Computed values

We ran RPBE//r2SCAN+rVV10 on the etch step (*Ge)2(*SiCl)GeCl + Cl(g) → Ge-Cl-Si, with the radical bridging the two atoms whose bond has parted (Cl• breaking the Ge-Si dimer bond, from the Ge side) on Si$_{0.5}$Ge$_{0.5}$(100) (2×1) reconstruction with one Cl on each atom of the dimers (at a site where one Ge atom starts bonded to Cl at 2.16, Ge at 2.44, Ge at 2.45, Si at 2.47 Å, 1.22 nm² cell) (remark: not checked against measurements; one random arrangement of the alloy; without the halogen atom's spin-orbit coupling) and found that its energy of adsorption before the reaction step (negative if bound) is -0.09 eV.
We ran transition-state theory on RPBE with r2SCAN+rVV10's prefactor on one adsorbed Pd atom on an Pt(100) substrate (remark: the same calculation in r2SCAN+rVV10 missed its lab check on barriers; the prefactor is assumed, and may be tenfold off) and found that its k$_{ex}$ per path, adatom ↔ surface atom (T = 25 °C) is 180 s⁻¹, its k$_{ex}$ per path, adatom ↔ surface atom (T = 100 °C) is 20000 s⁻¹, its k$_{ex}$ per path, adatom ↔ surface atom (T = 250 °C) is 4.3e+06 s⁻¹ and its k$_{ex}$ per path, adatom ↔ surface atom (T = 400 °C) is 8.3e+07 s⁻¹.
When a surface Al atom (bonded to 3 O, and to F of the adsorbate; 0.2 Å below the adsorbate-free surface's top heavy atom) beside intact adsorbed WF6 on bare amorphous Al2O3 (coverage 0.90 per nm²) is calculated with PBEsol ΔSCF on r2SCAN+rVV10 geometries (remark: its lab check passed, but had no case like this; one small patch, and a learned potential made the glass; partly dissociated, with a bond stretched by over 18%; its calibration, in a metal, may not carry over; at best metastable, as a reacted form is lower), the binding energy E$_b$ of the aluminum 2p3/2 level with respect to the vacuum level of the surface without adsorbates (calibrated to one measured line) is 80.22 eV.
We ran rev-vdW-DF2 on the sublimation Al2(C6H14NO)2(Me)4(s) → Al2(C6H14NO)2(Me)4(g) (C6H14NO has SMILES CC(C)N([O-])C(C)C) (molecular crystal, space group P-1, 1 formula unit per primitive cell) (remark: this method missed its lab check on differences between like compounds; probably too high, as the crystal has no thermal expansion or disorder; a very soft mode may overstate the entropy and pressure) and found that its sublimation entropy ΔS$_{sub}$ at 298 K and 1 bar is 243 J/(mol K).
When gaseous Te(CF3) (name: (trifluoromethyl)tellurium) is calculated with binary-encounter-Bethe (BEB) theory on G0W0 levels//ωB97X-D3(BJ) (remark: not checked against measurements), the total electron-impact ionization cross section at 10 eV is 0.191 Å², the total electron-impact ionization cross section at 12 eV is 0.816 Å², the total electron-impact ionization cross section at 15 eV is 1.85 Å², the total electron-impact ionization cross section at 20 eV is 3.54 Å², the total electron-impact ionization cross section at 30 eV is 6.39 Å² and the total electron-impact ionization cross section at 50 eV is 8.86 Å².
We ran r2SCAN+rVV10//rev-vdW-DF2 on SiH$_3$N(CH$_3$)$_2$(ads) on C54-TiSi$_2$(111) (Si-term., 5.9 I/nm² preadsorbed) (1.36 nm² cell) (remark: the same calculation in rev-vdW-DF2 missed its lab check on clean surfaces; an adsorbed state may be short-lived; the layer has a lower arrangement that the search missed; it binds differently on the clean surface) and found that its change in E$_{ads}$ with respect to the pristine surface (positive = less strongly bound) is 0.65 eV.
We ran HSE06 (relaxed in HSE06) on a single F-for-O substitution in an amorphous oxide with cation composition In:Ga:Zn = 5:1:3 (mean over sites) (remark: a learned potential made the glass; not checked against measurements; the sites that gave a value needn't be typical; some of the neutral vacancies are shallow in r2SCAN, and may ionise in a larger cell) and found that its Fermi level, counted upwards from the conduction band minimum, at which the ion takes two electrons and parts into a neutral O vacancy and a distant ion (charge +1) is 0.88 eV.
When MoO2(HBr)(NH)Br* dissociation to MoO2(NH)Br* + HBr* on β-Mo2N(001) (Mo/N termination) is calculated with rev-vdW-DF2 (remark: this method puts whole depositions too far uphill; the program warned about an electronic state), the ΔE$_{rxn}$ (species adsorbed separately) is -0.18 eV.
When the Pt interstitial in GaN (gallium nitride) (charge +1, spin 1/2, about C1 symmetry, nucleus: Ga with 4 N at 1.89 to 2.10 Å and 1 Pt at 2.45 Å, 2.45 Å from the atom with the most spin) is calculated with DD-PBE0 on HSE06 geometries (remark: the sign means little, as η is near 1), the nuclear quadrupole coupling constant (NQCC) of gallium-69 is 34.6 MHz.
When F on O's site next to Si on Zr's site in monoclinic ZrO2 (space group P21/c) (charge -1, on the O site with 4 Zr at 2.15 to 2.27 Å) is calculated with DFT (r2SCAN), the net atomic charge from Bader analysis for one Zr atom 3.1 Å from the center of the defect is 2.66 e, the mean Bader charge per atom for 2 O atoms lying 3.2 Å from the defect center is -1.31 e, the net atomic charge from Bader analysis for one O atom 3.4 Å from the center of the defect is -1.36 e, the net atomic charge from Bader analysis for one O atom 3.5 Å from the center of the defect is -1.31 e, the net atomic charge from Bader analysis for one O atom 3.7 Å from the center of the defect is -1.36 e and the mean Bader charge per atom for 2 Zr atoms lying 3.9 Å from the defect center is 2.66 e.
We ran RPBE//rev-vdW-DF2 on CH$_3$OH(ads) on HfSi(210) (Si-term., b < c < a) (remark: the same calculation in rev-vdW-DF2 missed its lab check) and found that its adsorption energy E$_{ads}$ (negative = bound) is -0.61 eV and its reaction energy to form it from the gases CH$_4$, H$_2$O and H$_2$ is 0.67 eV.
When polar orthorhombic (Pca21) HfO2 with Y on 6.25% of the cation sites and compensating vacancies on 1.56% of the O sites ((111) film at -1% biaxial strain, one quasi-random Hf30Y2O63 cell, uniform polarization reversal with oxygen crossing the cation planes, through Pbcm) is calculated with DFT (PBEsol) (remark: the same calculation in r2SCAN+rVV10 missed its lab check; real films switch at far lower fields), the forward intrinsic coercive field (maximum-slope estimate from the switching path) is 18.7 MV/cm and the E$_c$ (intrinsic, max. path slope, backward) is 18.0 MV/cm.
When an N vacancy near the h-BN/monolayer WSe$_2$ interface (1.9 Å into the h-BN from interface 1, at a site bonded to 3 B) is calculated with TASK (remark: one site in one model; one charge is only metastable; includes a wider rearrangement of the stack; not converged with the cell's size; the same calculation in HSE06 missed its lab check), the (+1/0) charge transition level above the VBM of monolayer WSe$_2$ is 1.66 eV.
When an O atom (bonded to 1 In, 1 Ga and 1 Zn; 2.69 Å from the defect) at an O vacancy holding two H (charge +2; as one H on metal and a hydroxyl; the missing O was bonded to 2 In and 2 Zn; nearest metals In at 1.9 Å, Zn at 2.1 Å, Zn at 2.2 Å, Ga at 3.1 Å and In at 3.2 Å) in amorphous mixed oxide of indium, gallium and zinc in the atomic proportions 1:1:4 is calculated with HSE06 on r2SCAN geometries (remark: such values missed their lab check; a learned potential made the glass), the ¹⁷O C_Q is -3.05 MHz.
We ran CCSD(T)//ωB97X-D3(BJ) on the gas-phase dissociative electron attachment e⁻ + Si(OH)(OMe)3 → Si(OH)(OMe)2 + OCH3⁻ (remark: not checked against measurements) and found that its thermodynamic threshold energy at 0 K is 3.88 eV.
When the C–P complex ($\mathrm{C_{P}}$–$\mathrm{P_{In}}$) in InP (indium phosphide) (charge +1, C3v symmetry, local vibrational mode: the 3rd highest of 8 found about its light atoms) is calculated with DFT (r2SCAN) (remark: further local modes may be missing; may lie within the host's longitudinal optical band), the proportion of the vibrational mode's kinetic energy localised on the phosphorus of the defect is 0.29, the max. E$_{kin}$(atom)/E$_{kin}$(mode) among the 3 P atoms at 2.33 Å from the defect P is 0.11, the weight in the mode's kinetic energy distribution (KED) of a single P at 2.33 Å from the defect P, 2nd highest of 3 such atoms is 0.10, the fraction of the mode's kinetic energy on one P atom 2.33 Å from the defect P (3rd largest among 3 such atoms) is 0.10, the proportion of the vibrational mode's kinetic energy localised on the carbon of the defect is 0.07 and the angle between ⟨111⟩ and the displacement of the defect P atom is 2 °.